{"formula": "Pb3 S6 Sn2 Zn1", "sg": "No. 12", "xc": "r2SCAN meta-GGA", "Voigt–Reuss–Hill shear modulus [GPa]": 17.28, "Hill Young's modulus EH [GPa]": 44.70, "VRH Poisson's ratio": 0.294, "polycrystalline longitudinal sound velocity [km/s]": 3.076, "aggregate shear-wave velocity VS [km/s]": 1.663}
{"formula": "Hf2Ir2Co2InPb", "sg": "P-4m2", "xc": "PET-OMat-S (machine-learned potential)", "Voigt–Reuss–Hill shear modulus [GPa]": 61.17, "Hill Young's modulus EH [GPa]": 162.6, "C11 [GPa]": 253.3, "C12 [GPa]": 91.29, "C13 [GPa]": 130.9, "C33 [GPa]": 211.9}
{"formula": "Ag2 Cl5 In1", "sg": "No. 63", "xc": "SevenNet-0 (machine-learned potential)", "Voigt–Reuss–Hill shear modulus [GPa]": 4.30, "Hill Young's modulus EH [GPa]": 11.95, "VRH Poisson's ratio": 0.390, "polycrystalline longitudinal sound velocity [km/s]": 2.553, "aggregate shear-wave velocity VS [km/s]": 1.085, "Debye temperature from elastic wave velocities [K]": 119.0}
{"formula": "Bi1 Ga1 Te1", "sg": "No. 62", "xc": "PET-OMat-S (machine-learned potential)", "remark": "doubtful: it relaxed to a cell whose proportions differ from the given one's by over 8%", "Voigt–Reuss–Hill shear modulus [GPa]": 12.48, "Hill Young's modulus EH [GPa]": 30.55, "VRH Poisson's ratio": 0.224, "polycrystalline longitudinal sound velocity [km/s]": 2.282, "aggregate shear-wave velocity VS [km/s]": 1.361, "Debye temperature from elastic wave velocities [K]": 139.3}
{"formula": "Li1 Lu1 Rh1 Sb1", "sg": "No. 216", "xc": "BLYP", "Voigt–Reuss–Hill shear modulus [GPa]": 36.72, "Hill Young's modulus EH [GPa]": 96.75, "C11 [GPa]": 118.2, "C12 [GPa]": 73.31, "C44 [GPa]": 51.10, "VRH Poisson's ratio": 0.317}
{"formula": "TiSiO4", "sg": "Pmmm", "xc": "MACE-MPA-0+D3(BJ) (machine-learned potential)", "Voigt–Reuss–Hill shear modulus [GPa]": 146.8, "Hill Young's modulus EH [GPa]": 366.4, "VRH Poisson's ratio": 0.248, "polycrystalline longitudinal sound velocity [km/s]": 10.21, "aggregate shear-wave velocity VS [km/s]": 5.910, "Debye temperature from elastic wave velocities [K]": 931.6}
{"formula": "S1 Se1 Te4 Zn6", "sg": "No. 8", "xc": "MACE-MPA-0 (machine-learned potential)", "Voigt–Reuss–Hill shear modulus [GPa]": 12.77, "Hill Young's modulus EH [GPa]": 32.16, "VRH Poisson's ratio": 0.259, "polycrystalline longitudinal sound velocity [km/s]": 2.820, "aggregate shear-wave velocity VS [km/s]": 1.608, "Debye temperature from elastic wave velocities [K]": 174.4}
{"formula": "Cu1 Ru1 Zn2", "sg": "No. 166", "xc": "PET-OMAD-S (machine-learned potential)", "Voigt–Reuss–Hill shear modulus [GPa]": 54.14, "Hill Young's modulus EH [GPa]": 146.1, "relative total energy (P4/mmm phase taken as zero) [meV/atom]": 124.2, "VRH Poisson's ratio": 0.349, "polycrystalline longitudinal sound velocity [km/s]": 4.967, "aggregate shear-wave velocity VS [km/s]": 2.390}